Simulation summary

unsupported (101̄0) nanosheet of 3 cation layers taken from the wurtzite polymorph of GaN (P6_3mc), bare
functional: r²SCAN+rVV10
remark: the same calculation in HSE06 missed its lab check; the k-mesh can miss a band edge
E_vac − E_VBM(bulk) averaged over both surfaces: 6.12 eV

amorphous SiO2 with 4.1 OH per nm², C atom (in a molecule with no bond to the surface; bonded to H, O and C) of intact adsorbed benzaldehyde, coverage 0.69 per nm²
functional: PBEsol ΔSCF on r²SCAN+rVV10 geometries
remark: its lab check passed, but had no case like this; one small patch, and a learned potential made the glass; the surface is metastable, as it has a lower form; at best metastable, as a reacted form is lower
C 1s binding energy (referenced to the vacuum level of the adsorbate-free surface, calibrated to one measured line): 293.10 eV

MoOBr₃* → MoBr₃* + O* on the Mo/Si-terminated (110) surface of tetragonal MoSi₂
functional: r²SCAN+rVV10//rev-vdW-DF2
remark: the same calculation in rev-vdW-DF2 missed its lab check; no saddle, as the path falls straight to the products
ΔE_max of the proposed path vs. adsorbed reactant: 0.45 eV

formation of CH₃COOH and GeH(OH)₂(GeH₃) from CH₃C(O)OOH and GeH₂(OH)(GeH₃) in aqueous solution, undissociated molecules at 1 mol/L in pure water, no explicit solvent
functional: LC-ωPBE-D3(BJ)/SMD//B3LYP-D4
remark: checked against only a few measurements
free energy of reaction ΔGr (T = 25 °C): -383.3 kJ mol⁻¹

F interstitial in amorphous In-Ga-O (In:Ga = 2:1), Fermi level at the conduction band minimum, against ½F2
functional: HISS
remark: a learned potential made the glass; not checked against measurements
standard deviation of the site-dependent formation energy for the charge state q = -1: 0.46 eV

gaseous Ta(O)H(OiPr)2, name: hydridodiisopropoxooxotantalum
functional: binary-encounter-Bethe (BEB) theory on Hartree-Fock orbitals with an ωB97M-V threshold
remark: not checked against measurements; Hartree-Fock's electronic state may differ from DFT's
electron-impact total ionization cross section (TICS) at 100 eV: 23.4 Å²
electron-impact total ionization cross section (TICS) at 200 eV: 19.2 Å²
electron-impact total ionization cross section (TICS) at 500 eV: 11.6 Å²
electron-impact total ionization cross section (TICS) at 1000 eV: 7.09 Å²

hydroxylated monoclinic HfO₂(1̄11) with 2.3×10¹⁴ cm⁻² terminal and 2.3×10¹⁴ cm⁻² bridging OH groups, reaction O-MoF5* + H2O → O-MoF4(OH)* + HF (co-reactant's ligand exchange; following O-H* + MoF6 → O-MoF5* + HF; the grafted Mo is bonded to two O of the surface), 1.31 nm² cell
functional: r²SCAN+rVV10
remark: this method missed its lab check on barriers; a higher saddle may lie on the way; the barrier may be largely the molecule's release from another site; the reference surface relaxed to a lower form
barrier height referenced to the adsorbed state: 1.92 eV
transition-state energy relative to the separated reactants: 0.45 eV
energy barrier of the reverse surface reaction, from adsorbed products: 0.88 eV

Ru(0001) surface with adsorbed Ru(CF₃C(O)CC(CF₃)O)
functional: r²SCAN+rVV10//rev-vdW-DF2
remark: the same calculation in rev-vdW-DF2 missed its lab check
ΔEf (vs. Ru(s), H₂O(g), CH₄(g), HF(g), H₂(g)): 9.88 eV